Calculated properties

3C-carborundum (F-43m), Ag(Si) defect / DD-RSH-CAM / d_min(Ag–C), q = +1 2.14 Å / off-centre displacement of the Ag atom at charge +1 0.01 Å / d_min(Ag–C), q = 0 2.15 Å / off-centre displacement of the Ag atom at charge 0 0.01 Å / d_min(Ag–C), q = -1 2.13 Å / off-centre displacement of the Ag atom at charge -1 0.04 Å